Relaxed structures from a DFT study of the reaction O-H* + SiH2Cl2 → O-SiH2Cl* + HCl (first ligand exchange) on hydroxylated β-Ga2O3(010), with 5.8 terminal OH and 5.8 bridging OH per nm²

They can include metastable forms, forms that only their symmetry keeps from distorting, and reference structures, such as a clean host or a free molecule. Many lattices were held, and may come from another functional. Learned potentials proposed many of the starting structures, and made any amorphous part.

A slab (1 Cl, 48 Ga, 33 H, 88 O and 1 Si atoms), relaxed in r2SCAN+rVV10 with the first 64 atoms held:
171
Lattice="11.595 0 0 -2.9132 11.8541 0 0 0 27.5" pbc="T T F"
H 0.086 2.013 6
H 5.876 2.017 6.003
H 3.481 5.823 6.08
H 9.279 5.826 6.08
H 0.776 6.104 6.14
H 6.575 6.106 6.142
H 3.143 9.469 6.338
H 8.938 9.467 6.337
O 2.661 6.245 6.365
O 8.458 6.245 6.366
O -0.102 5.953 6.536
O 5.697 5.956 6.537
O 2.764 10.25 6.752
O 8.56 10.249 6.751
O -0.211 1.915 6.909
O 5.583 1.913 6.912
H -0.789 7.461 7.334
H 5.008 7.463 7.335
H 4.661 0.448 7.402
H 10.461 0.448 7.402
H -1.98 11.414 7.382
H 3.818 11.414 7.382
H 4.384 3.201 7.571
H 10.173 3.206 7.567
Ga 0.117 4.928 8.009
Ga 5.914 4.929 8.009
Ga 2.827 6.977 7.999
Ga 8.624 6.977 8
O 1.466 0.061 8.066
O 7.263 0.061 8.067
O -1.32 7.886 8.054
O 4.477 7.888 8.054
O 1.3 11.826 8.139
O 7.098 11.827 8.137
O 1.547 3.789 8.156
O 7.344 3.789 8.156
O 4.306 3.982 8.152
O 10.102 3.982 8.155
O 1.374 8.075 8.207
O 7.172 8.075 8.207
Ga 1.709 9.922 8.244
Ga 7.506 9.922 8.243
Ga 1.116 1.959 8.26
Ga 6.912 1.959 8.261
Ga 2.921 4.041 9.534
Ga 8.717 4.042 9.535
Ga 4.236 1.048 9.645
Ga 10.034 1.049 9.644
O 2.686 2.036 9.598
O 8.483 2.036 9.598
O 0.06 5.902 9.586
O 5.857 5.903 9.587
O 2.857 5.961 9.554
O 8.654 5.961 9.555
Ga -0.029 7.827 9.558
Ga 5.768 7.827 9.558
O 0.17 9.835 9.603
O 5.967 9.835 9.604
Ga -1.381 10.825 9.586
Ga 4.416 10.825 9.586
O 2.834 9.941 9.747
O 8.632 9.941 9.747
O 0.026 1.931 9.768
O 5.823 1.93 9.769
O -1.29 7.885 11.05
O 4.505 7.893 11.046
O 7.343 3.849 11.142
O 1.545 3.853 11.136
O 4.151 3.973 11.055
O 9.95 3.974 11.06
Ga -0.036 4.848 11.089
Ga 5.762 4.84 11.079
Ga 2.902 7.005 11.077
Ga 8.696 7.004 11.076
O 1.328 8.011 11.149
O 7.124 8.013 11.143
O 4.276 0.048 11.197
O 10.074 0.047 11.193
Ga 1.325 1.874 11.221
Ga 7.123 1.872 11.23
Ga 1.554 9.989 11.226
Ga 7.347 9.989 11.22
O -1.404 11.817 11.159
O 4.394 11.815 11.164
Ga 2.981 4.05 12.575
Ga 8.787 4.04 12.585
O 0.044 5.895 12.612
O 5.844 5.903 12.587
O 2.817 5.968 12.601
O 8.616 5.959 12.598
Ga -0.122 7.816 12.585
Ga 5.669 7.822 12.582
Ga 4.355 1.062 12.748
Ga 10.148 1.058 12.743
O 2.772 2.058 12.664
O 8.57 2.057 12.67
O 0.103 9.799 12.664
O 5.894 9.808 12.66
Ga -1.473 10.8 12.709
Ga 4.318 10.812 12.726
O 0.161 1.946 12.752
O 5.971 1.93 12.762
O 2.707 9.933 12.77
O 8.506 9.928 12.757
O 4.287 3.997 14.022
O -1.416 7.872 14.032
O 4.375 7.863 14.035
O 10.078 3.987 14.052
Ga 0.07 4.873 14.144
Ga 5.872 4.892 14.114
Ga 8.593 6.977 14.133
Ga 1.424 1.899 14.236
O 1.648 3.919 14.171
O 7.431 3.906 14.195
Ga 2.794 6.961 14.154
O 1.233 7.949 14.204
O 7.028 7.953 14.169
O -1.415 11.824 14.249
O 4.277 0.042 14.283
O 10.083 0.04 14.278
Ga 7.225 1.89 14.275
Ga 1.447 9.965 14.269
Ga 7.24 9.961 14.251
O 4.371 11.824 14.281
Ga 3.196 4.006 15.542
O 8.613 2.158 15.644
Ga 8.959 4.019 15.559
O 5.889 5.954 15.641
Ga 5.486 7.85 15.557
Ga -0.317 7.851 15.561
O 0.038 9.707 15.637
O 5.847 9.696 15.621
O 0.1 2.001 15.709
O 5.85 1.962 15.686
O 2.773 2.165 15.653
O 0.076 5.936 15.677
O 2.835 5.9 15.699
O 8.633 5.922 15.663
Ga 4.221 1.048 15.85
Ga 10.064 1.058 15.843
O 2.74 9.916 15.794
O 8.541 9.882 15.775
Ga -1.412 10.82 15.81
Ga 4.404 10.816 15.845
H 5.858 2.708 16.313
H -0.406 5.488 16.407
H 5.445 5.455 16.372
H 3.376 6.418 16.378
H 9.154 6.424 16.363
H 0.656 1.774 16.478
H 7.992 10.325 16.471
H 2.201 10.351 16.504
O 4.502 4.049 16.905
O -1.409 7.532 17.038
O 4.391 7.525 17.032
O 10.06 4.163 17.084
O -1.374 11.799 17.342
O 1.491 11.845 17.311
O 7.362 11.843 17.3
H -1.876 8.31 17.359
H 3.959 8.307 17.391
O 4.628 11.563 17.472
H 0.622 11.722 17.727
H 6.475 11.711 17.693
H 6.777 0.225 17.756
H 4.202 4.105 17.817
H -2.25 11.776 17.762
Cl 7.4 3.974 18.435
Si 9.481 3.879 18.561
H 9.791 2.517 19.046
H 9.899 4.91 19.531

A slab (1 Cl, 48 Ga, 33 H, 88 O and 1 Si atoms), relaxed in r2SCAN+rVV10 with the first 64 atoms held:
171
Lattice="11.595 0 0 -2.9132 11.8541 0 0 0 27.5" pbc="T T F"
H 0.086 2.013 6
H 5.876 2.017 6.003
H 3.481 5.823 6.08
H 9.279 5.826 6.08
H 0.776 6.104 6.14
H 6.575 6.106 6.142
H 3.143 9.469 6.338
H 8.938 9.467 6.337
O 2.661 6.245 6.365
O 8.458 6.245 6.366
O -0.102 5.953 6.536
O 5.697 5.956 6.537
O 2.764 10.25 6.752
O 8.56 10.249 6.751
O -0.211 1.915 6.909
O 5.583 1.913 6.912
H -0.789 7.461 7.334
H 5.008 7.463 7.335
H 4.661 0.448 7.402
H 10.461 0.448 7.402
H -1.98 11.414 7.382
H 3.818 11.414 7.382
H 4.384 3.201 7.571
H 10.173 3.206 7.567
Ga 0.117 4.928 8.009
Ga 5.914 4.929 8.009
Ga 2.827 6.977 7.999
Ga 8.624 6.977 8
O 1.466 0.061 8.066
O 7.263 0.061 8.067
O -1.32 7.886 8.054
O 4.477 7.888 8.054
O 1.3 11.826 8.139
O 7.098 11.827 8.137
O 1.547 3.789 8.156
O 7.344 3.789 8.156
O 4.306 3.982 8.152
O 10.102 3.982 8.155
O 1.374 8.075 8.207
O 7.172 8.075 8.207
Ga 1.709 9.922 8.244
Ga 7.506 9.922 8.243
Ga 1.116 1.959 8.26
Ga 6.912 1.959 8.261
Ga 2.921 4.041 9.534
Ga 8.717 4.042 9.535
Ga 4.236 1.048 9.645
Ga 10.034 1.049 9.644
O 2.686 2.036 9.598
O 8.483 2.036 9.598
O 0.06 5.902 9.586
O 5.857 5.903 9.587
O 2.857 5.961 9.554
O 8.654 5.961 9.555
Ga -0.029 7.827 9.558
Ga 5.768 7.827 9.558
O 0.17 9.835 9.603
O 5.967 9.835 9.604
Ga -1.381 10.825 9.586
Ga 4.416 10.825 9.586
O 2.834 9.941 9.747
O 8.632 9.941 9.747
O 0.026 1.931 9.768
O 5.823 1.93 9.769
O -1.294 7.891 11.045
O 1.547 3.85 11.142
O 7.341 3.851 11.138
O 4.15 3.975 11.059
O 9.948 3.97 11.054
Ga -0.036 4.836 11.075
Ga 5.76 4.846 11.087
Ga 2.896 7.001 11.079
Ga 8.697 7.003 11.079
O 4.505 7.885 11.051
O 1.325 8.012 11.141
O 7.125 8.011 11.147
O 4.278 0.048 11.195
O 10.074 0.048 11.195
Ga 1.327 1.873 11.23
Ga 7.124 1.874 11.226
Ga 1.549 9.99 11.216
Ga 7.353 9.99 11.223
O -1.403 11.816 11.164
O 4.395 11.817 11.16
Ga 2.99 4.043 12.588
Ga 8.781 4.043 12.575
O 0.048 5.901 12.581
O 5.846 5.899 12.604
O 2.823 5.966 12.609
O 8.616 5.962 12.604
Ga -0.129 7.82 12.578
Ga 5.674 7.816 12.581
Ga 4.35 1.064 12.742
Ga 10.155 1.066 12.743
O 2.772 2.058 12.671
O 8.57 2.057 12.668
O 0.093 9.808 12.658
O 5.9 9.795 12.663
O 2.71 9.924 12.749
Ga -1.479 10.819 12.73
Ga 4.323 10.803 12.71
O 0.177 1.931 12.763
O 5.964 1.938 12.763
O 8.509 9.931 12.762
O 4.296 3.985 14.033
O 10.093 3.998 14.019
O -1.42 7.861 14.036
Ga 0.086 4.891 14.107
Ga 5.877 4.884 14.138
Ga 2.798 6.992 14.141
O 4.393 7.868 14.053
O 1.647 3.909 14.199
O 7.445 3.91 14.18
Ga 8.601 6.954 14.157
O 1.225 7.95 14.161
O 7.042 7.943 14.194
Ga 1.433 9.963 14.235
O 4.279 0.035 14.27
O 10.079 0.035 14.271
Ga 1.432 1.896 14.283
Ga 7.214 1.893 14.258
Ga 7.25 9.963 14.257
O -1.428 11.826 14.291
O 4.383 11.815 14.258
Ga 9.004 3.996 15.537
Ga 3.213 4.008 15.569
O 0.098 5.954 15.633
Ga 5.522 7.842 15.553
Ga -0.306 7.85 15.556
O 0.054 9.697 15.621
O 5.853 9.702 15.634
O 0.05 1.967 15.685
O 2.828 2.161 15.651
O 8.586 2.158 15.652
O 2.83 5.923 15.67
O 5.875 5.939 15.671
O 8.643 5.889 15.704
O 2.754 9.838 15.71
Ga 10.029 1.029 15.838
O 5.906 1.958 15.77
O 8.54 9.891 15.771
Ga -1.398 10.806 15.85
Ga 4.377 10.783 15.807
Ga 4.256 1.02 15.85
H -0.028 2.757 16.256
H 5.355 5.445 16.375
H -0.355 5.46 16.361
H 3.315 6.374 16.398
H 9.177 6.408 16.386
H 6.467 1.556 16.474
H 2.225 10.098 16.493
H 8 10.297 16.492
O 10.344 4.041 16.885
O 4.303 4.324 17.044
O -1.388 7.512 17.036
O 4.471 7.653 17.088
O 4.425 0.022 17.346
O 4.383 11.848 17.288
O 7.289 11.841 17.312
H 4.727 3.537 17.398
H -1.754 8.29 17.468
O -1.248 11.531 17.491
H 0.624 11.735 17.726
H 6.415 11.717 17.717
H 0.847 0.108 17.771
H 10.056 4.03 17.803
H 3.586 11.67 17.813
Si 4.533 8.152 18.617
H 5.668 9.077 18.845
Cl 2.817 9.219 19.063
H 4.558 7.017 19.561

A slab (1 Cl, 48 Ga, 33 H, 88 O and 1 Si atoms), relaxed in r2SCAN+rVV10 with the first 64 atoms held:
171
Lattice="11.595 0 0 -2.9132 11.8541 0 0 0 27.5" pbc="T T F"
H 0.086 2.013 6
H 5.876 2.017 6.003
H 3.481 5.823 6.08
H 9.279 5.826 6.08
H 0.776 6.104 6.14
H 6.575 6.106 6.142
H 3.143 9.469 6.338
H 8.938 9.467 6.337
O 2.661 6.245 6.366
O 8.458 6.245 6.366
O -0.102 5.953 6.536
O 5.697 5.956 6.538
O 2.764 10.25 6.752
O 8.56 10.249 6.75
O -0.211 1.915 6.909
O 5.583 1.913 6.912
H -0.789 7.461 7.334
H 5.008 7.463 7.335
H 4.661 0.448 7.402
H 10.461 0.448 7.402
H -1.98 11.414 7.382
H 3.818 11.414 7.382
H 4.384 3.201 7.571
H 10.173 3.206 7.567
Ga 0.117 4.928 8.009
Ga 5.914 4.929 8.009
Ga 2.827 6.977 7.999
Ga 8.624 6.977 8
O 1.466 0.061 8.066
O 7.262 0.062 8.067
O -1.32 7.886 8.054
O 4.476 7.888 8.054
O 1.3 11.826 8.138
O 7.098 11.827 8.137
O 1.547 3.789 8.156
O 7.344 3.789 8.156
O 4.306 3.982 8.152
O 10.102 3.982 8.155
O 1.374 8.075 8.206
O 7.172 8.075 8.206
Ga 1.709 9.922 8.244
Ga 7.506 9.922 8.244
Ga 1.116 1.959 8.26
Ga 6.912 1.959 8.261
Ga 2.921 4.041 9.534
Ga 8.717 4.042 9.535
Ga 4.236 1.048 9.644
Ga 10.034 1.049 9.644
O 2.686 2.036 9.598
O 8.483 2.036 9.598
O 0.06 5.902 9.586
O 5.857 5.903 9.587
O 2.857 5.961 9.554
O 8.654 5.961 9.554
Ga -0.03 7.827 9.558
Ga 5.768 7.827 9.558
O 0.17 9.834 9.603
O 5.967 9.835 9.604
Ga -1.381 10.825 9.586
Ga 4.416 10.825 9.586
O 2.834 9.941 9.747
O 8.632 9.941 9.747
O 0.026 1.931 9.768
O 5.823 1.93 9.769
O -1.292 7.884 11.049
O 4.505 7.893 11.046
O 1.546 3.85 11.136
O 7.342 3.849 11.141
O 4.151 3.969 11.056
O 9.948 3.972 11.059
Ga -0.035 4.843 11.082
Ga 5.761 4.839 11.077
Ga 2.901 7.005 11.078
Ga 8.695 7.003 11.078
O 1.328 8.01 11.146
O 7.123 8.014 11.145
O 4.277 0.047 11.195
O 10.072 0.048 11.193
Ga 1.326 1.873 11.221
Ga 7.123 1.872 11.23
Ga 1.553 9.989 11.223
Ga 7.347 9.99 11.219
O -1.403 11.815 11.161
O 4.395 11.816 11.165
Ga 2.983 4.046 12.577
Ga 8.782 4.042 12.583
O 0.044 5.892 12.601
O 5.842 5.903 12.584
O 2.819 5.964 12.602
O 8.611 5.961 12.602
Ga -0.123 7.813 12.582
Ga 5.668 7.823 12.581
Ga 4.356 1.061 12.745
Ga 10.146 1.065 12.739
O 2.772 2.054 12.666
O 8.566 2.061 12.676
O 0.102 9.797 12.659
O 5.892 9.809 12.663
Ga -1.473 10.801 12.714
Ga 4.319 10.819 12.73
O 0.163 1.942 12.751
O 5.969 1.932 12.761
O 2.71 9.935 12.764
O 8.504 9.932 12.757
O 4.284 3.996 14.028
O 10.071 3.997 14.046
O -1.414 7.867 14.034
O 4.377 7.86 14.038
Ga 0.074 4.866 14.128
Ga 5.867 4.895 14.111
Ga 8.595 6.975 14.141
Ga 1.425 1.888 14.24
O 1.651 3.914 14.17
O 7.427 3.91 14.198
Ga 2.798 6.956 14.155
O 1.239 7.944 14.189
O 7.028 7.95 14.172
Ga 7.238 9.964 14.248
O 4.272 0.037 14.277
O 10.071 0.045 14.275
Ga 7.209 1.899 14.286
Ga 1.451 9.961 14.259
O -1.424 11.818 14.262
O 4.366 11.832 14.288
Ga 3.189 3.998 15.549
Ga 8.971 4.018 15.561
O 5.891 5.952 15.642
Ga -0.301 7.851 15.554
Ga 5.491 7.853 15.557
O 0.049 9.702 15.618
O 5.848 9.701 15.62
O 0.051 2.025 15.65
O 5.823 1.973 15.683
O 2.763 2.158 15.662
O 8.594 2.174 15.67
O 0.089 5.938 15.65
O 2.844 5.894 15.704
O 8.631 5.918 15.679
Ga 10.04 1.052 15.839
O 2.743 9.902 15.782
O 8.538 9.88 15.758
Ga -1.409 10.804 15.822
Ga 4.398 10.812 15.847
Ga 4.207 1.028 15.85
H 5.747 2.76 16.258
H -0.409 5.497 16.374
H 5.426 5.462 16.366
H 3.377 6.409 16.387
H 9.152 6.412 16.38
H 0.528 2.127 16.492
H 2.202 10.33 16.494
H 8.001 10.297 16.475
O 4.523 4.041 16.9
O -1.364 7.522 17.047
O 4.413 7.522 17.042
O 10.071 4.223 17.071
O 10.288 0.023 17.313
O 1.514 11.836 17.313
H 4.002 8.302 17.428
O -1.279 11.621 17.427
H -1.737 8.305 17.464
O 4.604 11.565 17.473
H 0.643 11.692 17.724
H 6.499 11.737 17.723
H 6.711 0.154 17.765
H 4.208 4.033 17.81
H -2.152 11.845 17.782
Cl 0.899 3.217 18.527
Si 10.467 3.753 18.549
H 9.743 2.543 18.99
H 10.379 4.85 19.532

A slab (1 Cl, 48 Ga, 33 H, 88 O and 1 Si atoms), relaxed in r2SCAN+rVV10 with the first 64 atoms held:
171
Lattice="11.595 0 0 -2.9132 11.8541 0 0 0 27.5" pbc="T T F"
H 0.086 2.013 6
H 5.876 2.017 6.003
H 3.481 5.823 6.08
H 9.279 5.826 6.08
H 0.776 6.104 6.14
H 6.575 6.106 6.142
H 3.143 9.469 6.338
H 8.938 9.467 6.337
O 2.661 6.245 6.365
O 8.458 6.245 6.366
O -0.102 5.953 6.536
O 5.697 5.956 6.537
O 2.764 10.25 6.752
O 8.56 10.249 6.751
O -0.211 1.915 6.909
O 5.583 1.913 6.912
H -0.789 7.461 7.334
H 5.008 7.463 7.335
H 4.661 0.448 7.402
H 10.461 0.448 7.402
H -1.98 11.414 7.382
H 3.818 11.414 7.382
H 4.384 3.201 7.571
H 10.173 3.206 7.567
Ga 0.117 4.928 8.009
Ga 5.914 4.929 8.009
Ga 2.827 6.977 7.999
Ga 8.624 6.977 8
O 1.466 0.061 8.066
O 7.263 0.061 8.067
O -1.32 7.886 8.054
O 4.477 7.888 8.054
O 1.3 11.826 8.139
O 7.098 11.827 8.137
O 1.547 3.789 8.156
O 7.344 3.789 8.156
O 4.306 3.982 8.152
O 10.102 3.982 8.155
O 1.374 8.075 8.207
O 7.172 8.075 8.207
Ga 1.709 9.922 8.244
Ga 7.506 9.922 8.243
Ga 1.116 1.959 8.26
Ga 6.912 1.959 8.261
Ga 2.921 4.041 9.534
Ga 8.717 4.042 9.535
Ga 4.236 1.048 9.645
Ga 10.034 1.049 9.644
O 2.686 2.036 9.598
O 8.483 2.036 9.598
O 0.06 5.902 9.586
O 5.857 5.903 9.587
O 2.857 5.961 9.554
O 8.654 5.961 9.555
Ga -0.029 7.827 9.558
Ga 5.768 7.827 9.558
O 0.17 9.835 9.603
O 5.967 9.835 9.604
Ga -1.381 10.825 9.586
Ga 4.416 10.825 9.586
O 2.834 9.941 9.747
O 8.632 9.941 9.747
O 0.026 1.931 9.768
O 5.823 1.93 9.769
O -1.294 7.889 11.047
O 4.504 7.89 11.047
O 1.546 3.847 11.138
O 7.342 3.848 11.14
O 4.15 3.97 11.053
O 9.947 3.97 11.056
Ga -0.036 4.837 11.075
Ga 5.761 4.838 11.075
Ga 2.899 7.002 11.081
Ga 8.695 7.003 11.081
O 1.328 8.014 11.146
O 7.125 8.015 11.144
O 4.277 0.046 11.197
O 10.073 0.049 11.196
Ga 1.327 1.869 11.226
Ga 7.125 1.871 11.229
Ga 1.553 9.989 11.221
Ga 7.351 9.992 11.221
O -1.4 11.812 11.165
O 4.395 11.815 11.164
Ga 2.985 4.041 12.575
Ga 8.783 4.042 12.58
O 0.049 5.902 12.58
O 5.848 5.905 12.579
O 2.82 5.962 12.606
O 8.617 5.961 12.607
Ga -0.128 7.819 12.579
Ga 5.674 7.823 12.579
Ga 4.354 1.06 12.746
Ga 10.151 1.062 12.748
O 2.774 2.054 12.672
O 8.569 2.058 12.676
O 0.099 9.801 12.666
O 5.896 9.805 12.665
Ga -1.475 10.814 12.729
Ga 4.323 10.815 12.726
O 0.172 1.93 12.754
O 5.968 1.929 12.76
O 2.711 9.935 12.762
O 8.509 9.933 12.757
O 4.299 3.998 14.012
O 10.091 4.004 14.022
O -1.41 7.857 14.041
O 4.388 7.855 14.04
Ga 0.086 4.893 14.107
Ga 5.883 4.895 14.103
O 1.65 3.916 14.181
O 7.443 3.912 14.189
Ga 2.806 6.958 14.159
Ga 8.602 6.957 14.159
O 1.244 7.943 14.183
O 7.041 7.942 14.177
Ga 1.445 9.95 14.249
O 4.274 0.026 14.283
O 10.066 0.034 14.277
Ga 1.413 1.895 14.271
Ga 7.211 1.905 14.279
Ga 7.254 9.957 14.254
O -1.425 11.824 14.285
O 4.356 11.832 14.283
Ga 3.218 4.003 15.538
O 0.022 1.992 15.646
Ga 9.02 3.997 15.552
O 0.115 5.949 15.638
O 5.913 5.949 15.635
Ga -0.295 7.849 15.559
Ga 5.508 7.847 15.556
O 0.063 9.701 15.632
O 5.855 9.695 15.621
O 5.831 1.976 15.689
O 2.78 2.169 15.652
O 8.579 2.166 15.672
O 2.868 5.894 15.707
O 8.66 5.892 15.708
Ga 4.21 1.04 15.824
Ga 10.022 1.03 15.85
O 2.766 9.869 15.753
O 8.552 9.865 15.754
Ga 4.409 10.807 15.83
Ga -1.396 10.81 15.853
H 5.694 2.807 16.201
H 0.006 2.738 16.274
H -0.342 5.453 16.364
H 5.47 5.464 16.374
H 3.401 6.402 16.395
H 9.198 6.407 16.388
H 2.225 10.195 16.5
H 8.016 10.273 16.477
O 4.567 4.039 16.871
O 10.351 4.053 16.906
O -1.362 7.512 17.05
O 4.45 7.507 17.05
O 4.407 0.04 17.325
O 7.343 11.847 17.316
H -1.765 8.293 17.444
H 4.091 8.282 17.493
O 4.603 11.547 17.465
O -1.352 11.585 17.468
H 0.677 0.043 17.716
H 6.833 0.348 17.651
H 6.459 11.688 17.7
H 4.272 3.788 17.756
H 10.053 4.063 17.82
Si 3.975 0.294 18.866
Cl 2.968 2.096 19.128
H 0.273 11.066 19.468
H 5.224 0.498 19.642
